## porous carbon-doped oxide (SiCOH) with a methyl-to-silicon ratio of 2:3 (Si27C18O45H54 supercell), one Cl2 molecule, at rest in the deepest energy well of a single cell, centered 2.94 Å from the closest atom of the undisturbed matrix, with a closest contact of 2.80 Å between Cl and O
r2SCAN+rVV10 results
remark: the glass is a bond-switching model; for the intact gas, which may also react with the glass
harmonic wavenumber of the guest with the glass held still (highest mode): 530 cm-1
harmonic wavenumber of the guest with the glass held still (2nd highest mode): 100 cm-1
harmonic wavenumber of the guest with the glass held still (3rd highest mode): 80 cm-1
harmonic wavenumber of the guest with the glass held still (4th highest mode): 40 cm-1
harmonic wavenumber of the guest with the glass held still (5th highest mode): 40 cm-1
harmonic wavenumber of the guest with the glass held still (6th highest mode): 30 cm-1

## SiO2 glass of ordinary density modelled by the bond-switching method, one CH4 molecule, at the transition state in the bottleneck of one simulation cell, within a ring of 7 Si and 7 O, centered 2.29 Å from the nearest atom of the unperturbed glass, shortest contact H···O 2.18 Å
r2SCAN+rVV10 results
remark: the glass is a bond-switching model
harmonic wavenumber of the guest with the glass held still (7th highest mode): 1350 cm-1
harmonic wavenumber of the guest with the glass held still (8th highest mode): 1340 cm-1
harmonic wavenumber of the guest with the glass held still (9th highest mode): 1320 cm-1
harmonic wavenumber of the guest with the glass held still (10th highest mode): 500 cm-1
harmonic wavenumber of the guest with the glass held still (11th highest mode): 390 cm-1
harmonic wavenumber of the guest with the glass held still (12th highest mode): 360 cm-1